| Compound | Space group | Functional | Remark | E<sub>f</sub> [eV atom⁻¹] |
|---|---|---|---|---|
| Mo<sub>2</sub>Pt<sub>2</sub>Se<sub>7</sub>Te | P3m1 | r2SCAN | doubtful: it includes the strain energy of another functional's geometry | -0.4 |